Computed values

Formula & Space group & System & Functional & Result \\
\hline
monoclinic Y₂Sc₂Se₃S & Pm & -1% (001) biaxial strain & PET-OMat-S (machine-learned potential) & minimum optical phonon frequency ω_min at the Γ point (imaginary modes negative) 95.75 cm^-1 \\
orthorhombic SrBi₂S₄ (strontium bismuth sulfide) & Cmcm & - & r2SCAN & formation enthalpy -1.03 eV/atom \\